Calculated properties

We ran LDA on a (100) slab of CoGe<sub>2</sub>Ti<sub>2</sub> [P4/mbm, #127] (9.1 Å film) and found that its calculated band gap is 0.00 eV.
When Si substituting for Al (site 4 of 4) in Ga4Al4As7Sb [Cm] (1 in 8) is calculated with LDA (remark: doubtful: it includes the strain energy of another functional's geometry), the substitution energy is 1.68 eV.
When Cs4CuAgNb2S8 [F222] is calculated with PBEsol, the electron effective mass is 3.84 m_e.
When a (001) slab of B1 AsU (14.2 Å film) is calculated with MACE-MPA-0 (machine-learned potential), the surface energy is 0.94 J/m2.
We ran LDA on a neutral Sb-site vacancy (site 1 of 3) in Cu<sub>11</sub>Sb<sub>3</sub> [Pm, #6] (28-atom cell) and found that its density of states within about 0.4 eV of the Fermi level is 0.286 states/eV per atom.
We ran PBEsol on Cd substituting for Sn (4-fold site) in Ca2Pt4ZnSn3 [C222] (1 in 9) and found that its substitution energy is 0.66 eV.
We ran optB88-vdW on a Zr-for-Nb substitution (site 1 of 3) in C<sub>2</sub>N<sub>3</sub>Nb<sub>3</sub>V<sub>2</sub> [P3m1, #156] (1 in 12) and found that its density of states within about 0.4 eV of the Fermi level is 0.537 states/eV per atom.
When Ir substituting for Bi in rhombohedral Bi2Se3 [R-3m] (1 in 14) is calculated with RS-DDH, the calculated widest gap near the Fermi level is 0.584 eV and the calculated gap between filled and empty levels is 0.584 eV. As measured, undoped Bi2Se3 (tetradymite, R-3m) has a band gap of 0.27 eV (298 K).
When an As-for-O substitution (site 1 of 2) in Rh2O3(II)-type Al<sub>2</sub>O<sub>3</sub> (1 in 24) is calculated with PBEsol, the net spin moment of the cell is 1 μB and the largest spin moment on one atom is 0.284 μB.
When AlAu<sub>2</sub>Ti<sub>2</sub>Tl [P-4m2, #115] is calculated with HISS, the volume is 19.6 Å³/atom.
We ran r2SCAN on the (10-10) surface of Pd3Ni3Ge2Si [P-62m] (5.4 Å film) and found that its calculated band gap is 0.00 eV.
We ran HISS+SOC on the (100) surface of LaScP [I4/mmm] (4.2 Å film) and found that its calculated band gap is 0.00 eV.